Within r2SCAN+rVV10, a surface Hf atom (bonded to 5 O and F, and to F of the adsorbate; 3.2 Å below the adsorbate-free surface's top heavy atom) beside reacted ClF3 (split into ClF2 (on Hf) and F (on Hf)) on amorphous HfO2 with 6.7 F per nm² (coverage 0.84 per nm²) (remark: one small patch, and a learned potential made the glass; the surface is metastable, as it has a lower form; other products may be lower) is found to have a shortest bond length Hf-O of 2.05 Å, a longest bond length Hf-O of 2.56 Å, a bond length Hf-F of 2.15 Å and a bond length Hf-F (to the adsorbate) of 2.03 Å.